Calculated properties

Within DFT-LDA, ordered Cs0.75Li0.25Br in Pm-3m, No. 221 (remark: doubtful: the cell and its end members may not have kept one structure) is found to have an energy relative to the composition-weighted average of LiBr and CsBr in their Fm-3m forms of 161.4 meV atom⁻¹.
Within DFT-LDA, CsLiBr2 in P4/mmm (remark: doubtful: the cell and its end members may not have kept one structure) is found to have an energy relative to the composition-weighted average of LiBr and CsBr in their Fm-3m forms of 285.3 meV atom⁻¹.